Calculated properties

HfFe5 in F-43m, at 2.5 GPa | PET-OMat-S (machine-learned potential) | volume: 12.7 Å³/atom
AgPbSeF in P4/nmm, -1.5% biaxial strain in the (001) plane | N12 | volume: 19.6 Å³/atom